Simulation summary

We ran HSE06 on the (10-10) surface of SrNiO3 [P63mc] (13.9 Å film) and found that its calculated E_g (direct) is 3.339 eV.